First-principles data

GaP$_2$N$_3$ (#63) was studied in r2SCAN meta-GGA, where its density of states within about 0.4 eV of the Fermi level equals 0.248 states/eV per atom.

Within DFT (PBEsol), an atomically thin sheet of copper monoxide (CuO) is found to have a mean distance to the nearest neighbour of 1.931 Å, a height between the outermost atoms of 2.834 Å, a lattice constant a of 2.730 Å and a mean distance from the Cu site to its 3 nearest neighbours of 1.931 Å.

Sn$_2$SiGeSe$_8$ (#2) (at a pressure of 2 GPa) was studied in DFT (PBEsol), where its density of states within about 0.4 eV of the Fermi level equals 0.267 states/eV per atom.

SrCaTi$_2$O$_6$ (#121) (biaxially strained by -4.5% in the (001) plane) was studied in HSE06 hybrid DFT, where its theoretical band gap equals 3.87 eV.

Within PET-MAD-S 1.6 (machine-learned potential), Hf$_5$Zr$_5$Pt$_6$ (#38) is found to have an energy of formation of -0.90 eV/atom.

zinc-blende cadmium monosulfide (under uniaxial strain of +1% in the [001] direction) was studied in PBE+D3, where its theoretical band gap equals 1.03 eV. As measured, unstrained CdS (zincblende, F-43m) has a band gap of 2.4 eV (300 K, direct).

CdNaAgSnSe$_4$ (#5) (at a pressure of 2 GPa) was studied in DFT (PBE), where its lattice constant a equals 10.91 Å, its lattice constant b equals 6.894 Å, its lattice constant c equals 7.696 Å, its density equals 5.445 g/cm³, its mean distance to the nearest neighbour equals 2.647 Å and its mean distance from the Cd site to its 8 nearest neighbours equals 3.173 Å.

CdZnO$_2$ (#115) (+1.5% [110]/[001] shear strain) was studied in WC, where its lowest optical phonon at the zone centre (negative if imaginary) equals 95.75 cm⁻¹.

Within PET-OMAD-S (machine-learned potential), Ti$_3$CN$_2$ (#71) is found to have a volume of 9.5 Å³/atom.

dichromium pentoxide (Cr$_2$O$_5$) (#59) was studied in rev-vdW-DF2 (remark: doubtful), where its energy of formation equals -1.87 eV/atom.

BaScFe$_2$O$_5$ (#129) was studied in r2SCAN meta-GGA, where its net moment equals 0.00 μB/atom.

Within DFT (PBEsol), antimony arsenide (SbAs) (#11) is found to have a density of 6.260 g/cm³ and a mean distance to the nearest neighbour of 2.660 Å. When SbAs (allemontite, R-3m) is measured, the density is 6 g/cm³.